First-principles data

DFT-r2SCAN predicts that a (110)-oriented surface of tetragonal Al₂Ru₃Mo (P4/mmm) (6.3 Å slab) has an electronic DOS in a window of about ±0.2 eV centered on the Fermi energy of 0.877 states/eV per atom. DFT-HSE06 gives tetragonal Al₈Au (I4/mmm) an electronic DOS in a window of about ±0.2 eV centered on the Fermi energy of 0.273 states/eV per atom. PBE0 gives a Sc-on-La substitution (next to 3 H) in hexagonal La₂Se₂HF (P6̄m2) (1 in every 8 substituted) a calculated largest energy gap near the Fermi level of 2.995 eV and a calculated energy separation between the highest filled and lowest empty states of 2.995 eV. DFT-PBEsol gives In2NAs (P1) a calculated energy separation between the highest filled and lowest empty states of 0.000 eV. DFT-r2SCAN gives a Mo-on-Nb substitution in tetragonal NbKO₃ (P4mm) (1 in every 6 substituted) a calculated largest energy gap near the Fermi level of 1.735 eV and a calculated energy separation between the highest filled and lowest empty states of 0.000 eV. LC-ωPBE predicts that a neutral O vacancy (site 1 of 4) in HfTiGe2O8 (Imm2) (24-atom cell) has a calculated largest energy gap near the Fermi level of 6.282 eV and a calculated energy separation between the highest filled and lowest empty states of 6.282 eV. r²SCAN+D3(BJ) gives monoclinic InAt₃ (C2/m) (remark: doubtful) a conduction-band effective mass of 0.67 mₑ. HSE12s gives a two-dimensional structure of rhombohedral Pb₂BaC₂O₆F₂ (R3̄m) (3-layer-thick film) a calculated min. direct gap of 5.577 eV.